Formula  Space group  System  Theory  Result
tetragonal FePd7  I4/mmm, no. 139  -  r2SCAN  atomic volume 14.7 Å^3/atom
orthorhombic ZrTaOs  Imma, no. 74  -  r2SCAN  E_form -0.45 eV per atom
tetragonal Hf3Fe6H8  I41/a, no. 88  -  PBEsol  magnetic moment per atom 0.00 μB/atom
Ti2BC  C2/m  -  r2SCAN  theoretical Eg 0.00 eV
monoclinic ZnMo2O7  C2/c, no. 15  -  r2SCAN  B0 89 GPa
orthorhombic YNbO3  Pma2, no. 28  -  r2SCAN  theoretical Eg 1.64 eV
Ag(BF4)F  P4/n  -  r²SCANh  E_form -2.35 eV per atom
monoclinic Ir2B  P21/m, no. 11  -  r2SCAN  E_form -0.20 eV per atom
monoclinic ordered In0.5Al1.5O3  C2/c, no. 15  -  r2SCAN  E_form -2.91 eV per atom
MnRhIr  P4/mmm  (201) surface  r2SCAN  surface formation energy 2.73 J m-2
SrZrSi  P4/nmm  -  r2SCAN  ρ 3.82 g/cm^3; ΔE vs. competing phases 267 meV per atom; crystal binding energy relative to isolated atoms 4.45 eV per atom; density of states at the Fermi level 0.27 per eV per atom
tetragonal CuCrZrS4  P4122, no. 91  -  r2SCAN  atomic volume 18.8 Å^3/atom
monoclinic Mg2NbN3  C2/c, no. 15  -  HSE06  theoretical minimum direct band gap 3.02 eV
Sr3Y2Si3  Pc  -  r2SCAN  E_form -0.59 eV per atom
monoclinic CuSnO3  P21/c, no. 14  -  r²SCAN+rVV10  theoretical minimum direct band gap 0.97 eV
rhombohedral Mn2Sc2Se5  R3m, no. 160  -  r²SCAN+rVV10  atomic volume 23.2 Å^3/atom
CsKCoH3  P-3  -  r2SCAN  theoretical Eg 0.00 eV
monoclinic Co2GeO5  C2/c, no. 15  -  r²SCAN+U  ρ 6.40 g/cm^3; ΔE vs. competing phases 83 meV per atom
orthorhombic K2Ba2SCl4  Cmc21, no. 36  -  r2SCAN  atomic volume 33.6 Å^3/atom
orthorhombic Ti4MnInGaAl  Pmmm, no. 47  -  r2SCAN  atomic volume 16.8 Å^3/atom
hexagonal Zn2BeO3  P63mc, no. 186  -  r2SCAN  ρ 5.24 g/cm^3; ΔE vs. competing phases 49 meV per atom; crystal binding energy relative to isolated atoms 4.58 eV per atom
AsF5  R32  (02-21) surface  r²SCAN+rVV10  surface formation energy 0.10 J m-2
cubic Cu8Si  Fm-3m, no. 225  -  r²SCAN, harmonic  min ω_opt(Γ) (r2SCAN, < 0 if imaginary) 69 cm⁻¹; ω_max(Γ) (r2SCAN, no LO-TO splitting) 287 cm⁻¹; softest cell-doubling zone-boundary phonon in r2SCAN (imaginary frequencies given as negative) 48 cm⁻¹; largest-magnitude imaginary frequency in the r2SCAN phonon spectrum (shown as negative, 0 if none) 0 cm⁻¹; highest lattice vibrational frequency from the r2SCAN meta-GGA 287 cm⁻¹; average phonon frequency (r2SCAN) 176 cm⁻¹
rhombohedral GeN  R-3m, no. 166  -  r2SCAN  ρ 5.33 g/cm^3; crystal binding energy relative to isolated atoms 4.25 eV per atom